Simulation summary

The (11-20) facet of Nb4AuAlC2 (P-6m2) (7.8 Å thick film) was studied in DFT (PBEsol), where its work function equals 3.75 eV.

The (010) facet of TiMoAl2 (Imm2) (12.6 Å thick film) was studied in r2SCAN meta-GGA, where its work function equals 4.32 eV.